First-principles data

PW91 run on iron cobalt oxide (Fe₃Co₃O₈) in R-3m, Fe_Co⁰ defect (6-fold site), 28 atoms/cell finished: near-Fermi-level density of states (DOS, window half-width ≈ 0.4 eV) = 0.699 states/eV per atom, spin polarisation of the electronic states near the Fermi level = -92.72 %, net magnetic moment of the simulation cell (spin only) = 19 μB, maximum site-projected spin moment = 2.296 μB
LDA run on yttrium indium aluminum nitride (Y₃In₃Al₂N₈) in Cm (remark: doubtful) finished: hole effective mass (harmonic mean over directions) = 0.736 m_e
WC run on hafnium(IV) oxide, film, in (100) orientation,, ca. 12 Å thick, outermost oxygen exchanged for selenium finished: VBM depth below vacuum = 5.32 eV
LDA run on Ge₂Si₆Ta₂VW in I4mm (remark: doubtful: it includes the strain energy of another functional's geometry) finished: E_form = -0.39 eV/atom